First-principles data

clean Si(100)-p(2×2) with buckled dimers, one impact of a neutral 25 eV Br atom, normal incidence, impact line 1.79 Å from a top Si atom and 0.84 Å from another Si atom 1.4 Å below the top, slab at 0 K, at peak force on the projectile by PBEsol on r²SCAN geometries (remark: not checked against measurements; one trajectory, not a mean) -> potential energy (relative to the slab at rest and the projectile far away) 1.06 eV